According to ωB97M-V//ωB97X-D3(BJ), gaseous CFI2 (name: fluorodiiodomethyl radical) has a change in cation energy upon geometry optimization from the neutral structure of -0.60 eV and an energy change on structural relaxation of the anion after vertical electron attachment of -1.29 eV. According to ωB97M-V//ωB97X-D3(BJ), gaseous ZrO (name: zirconium monoxide) (remark: a ground state's spin is unsure; spin-contaminated; not a one-electron transition, so may not be a spectrum's first strong band) has a change in cation energy upon geometry optimization from the neutral structure of -0.03 eV. At the ωB97M-V//ωB97X-D3(BJ) level, gaseous Ru(iPrCp) (name: (isopropylcyclopentadienyl)ruthenium) shows a change in cation energy upon geometry optimization from the neutral structure of -0.11 eV. According to ωB97M-V//ωB97X-D3(BJ), gaseous OSiMe3 (name: trimethylsiloxyl radical) has an energy of the optimised, rearranged cation relative to the vertically ionised molecule of -4.30 eV and an energy change on structural relaxation of the anion after vertical electron attachment of -0.55 eV.